First-principles data

When an O monovacancy (V_O) in monoclinic HfO2 in P21/c, No. 14 (on the O site with 4 Hf neighbours at a mean 2.20 Å, net spin 1 μB at charge +1 and 0 μB at charge 0, in a metastable form at charge +1) is calculated with r²SCAN (remark: the host also self-traps holes; such barriers missed their lab check, and real ones can be far lower), the classical capture barrier from the configuration-coordinate curves (hole capture at charge 0) is 1.15 eV and the Marcus capture barrier (hole capture at charge 0) is 1.07 eV.
When P on Si's site next to interstitial H in beta-Si3N4 in P63/m (net spin 1 μB at charge -1 and 0 μB at charge -2) is calculated with DD-r²SCAN (remark: it has rearranged away from the named sites; one charge is never the lowest (negative U); such barriers missed their lab check, and real ones can be far lower), the classical capture barrier from the configuration-coordinate curves (electron capture at charge -1) is 0.27 eV, the Marcus capture barrier (electron capture at charge -1) is 0.15 eV and the Marcus capture barrier (hole capture at charge -2) is 2.30 eV.
When interstitial Ta in 4H-SiC in P63mc (net spin 1 μB at charge 0 and 0 μB at charge -1) is calculated with HISS (remark: such barriers missed their lab check, and real ones can be far lower), the classical capture barrier from the configuration-coordinate curves (electron capture at charge 0) is 0.00 eV and the Marcus capture barrier (electron capture at charge 0) is 0.00 eV.